Calculated properties

SiC7 (P-43m), +1.6% biaxial strain in the (001) plane | GFN1-xTB (tight binding) | E(ε) − E(0): 8.038 meV atom⁻¹ | average in-plane stress (σ_xx + σ_yy)/2 (tensile > 0): 11.37 GPa
rock-salt SiC (Fm-3m) | DFT (LDA) | formation energy from the elements: 0.4 eV per atom [expt.: SiC (phase not stated): formation enthalpy -65.3 kJ/mol (298 K)]
ordered Sn0.5Ge0.5S2, isolated sheet | HSE06@PBE | ionization energy: 7.0 eV
Sn2Ca2SrBa (Pmn2_1, No. 31), +1.8% shear deformation between [001] and [100] | HSE06@PBE (remark: doubtful: the step to a band edge, which was taken from another method's bands, may not hold here) | calculated bandgap energy: 0.5 eV
Cd3Y (Fm-3m, No. 225), under an applied pressure of 1 GPa | DFT (LDA) | DOS near E_F (about ±0.2 eV): 0.305 states/eV per atom | mean Fermi velocity ⟨v_F⟩: 8.593 10⁵ m/s
Mg3SeTe2 (Imm2, No. 44), biaxially strained by +1.5% in the (010) plane | CHGNet 0.3.0 (machine-learned potential) | minimum optical phonon frequency ω_min at the Γ point (imaginary modes negative): 41.98 cm⁻¹
TiNiAl2 (I4/mmm), +4.5% uniaxial strain along [001] | MACE-MPA-0 (machine-learned potential) (remark: without LO-TO splitting) | highest Γ-point phonon frequency: 332 cm⁻¹
Ti2WGe6 (C222) | DFT-r2SCAN | a: 4.891 Å | b-axis lattice constant: 8.478 Å | c lattice constant: 6.704 Å | crystallographic density D_x: 8.545 g/cm³ | mean NN distance: 2.633 Å | shortest bond length from W to its first coordination sphere: 2.654 Å
NbZrSi2 (Pmc2_1, No. 26) | MACE-MPA-0 (machine-learned potential) | formation energy from the elements: -0.7 eV per atom
Ti3SrPb2O9 (Amm2, No. 38) | DFT-r2SCAN | V/N: 12 Å^3/atom
ordered Sn0.75Ge0.25O (Cm, No. 8) | GLLB-SC (remark: doubtful: the cell's symmetry or starting geometry may have kept it from a lower structure) | calculated bandgap energy: 2.6 eV
NiSO4 (Cmcm, No. 63) | DFT-HSE06 | calculated bandgap energy: 4.8 eV